Calculated properties

formula  space group  system  method  remark  result
Au4Ba3Sr  Im-3m  -  OFR2  -  electronic density of states near the Fermi level (within about 0.4 eV) 0.747 states/eV per atom
SSc2Te  P6_3/mmc  (11-20) facet, 3.8 Å film  DFT-PBEsol  -  electronic density of states near the Fermi level (within about 0.4 eV) 0.760 states/eV per atom
Cd2S3Se2Zn3  Imm2  (100) facet, 4.0 Å film  PET-OMAD-S+D3(BJ) (machine-learned potential)  -  surface energy σ 0.58 J/m²
AlAsGa3N3  Pm  Sn-on-Ga substitution (site 4 of 6), 1 in 12  DFT-PBEsol  -  electronic density of states near the Fermi level (within about 0.4 eV) 0.055 states/eV per atom
HfNSc  P3m1  (11-20) facet, 4.8 Å film  DFT-r2SCAN  -  surface energy σ 2.06 J/m²
La3Bi7  Cmmm  (010) surface, 13.1 Å film  r²SCAN+SOC  -  E_vac − E_F 3.58 eV
TlSe-type InGaTe2  I4/mcm  Ni substituting for Ga, 1 in 8  DFT-r2SCAN  doubtful: a reported test of magnetic order or of stability may not show what is said of it  average of the 4 shortest interatomic distances from the doping site 2.574 Å
CaP2SrZn  Cmc2_1  (010) facet, 8.0 Å film  HSE03  -  calculated E_g 0.96 eV